{"formula": "(H3O)4(N2O5)(NO3)4", "sg": "C2", "xc": "r2SCAN+rVV10", "E_form [eV/atom]": -0.63}
{"formula": "LiIrAl2", "sg": "Fm-3m", "xc": "r2SCAN meta-GGA", "E_form [eV/atom]": -0.78}
{"formula": "KCuSe", "sg": "P6_3/mmc", "xc": "HSE06 hybrid DFT", "E_form [eV/atom]": -0.84}
{"formula": "B2 tin monotelluride", "xc": "r2SCAN+rVV10", "E_form [eV/atom]": 0.00, "measured": "SnTe (Fm-3m): formation enthalpy -59.4 kJ/mol"}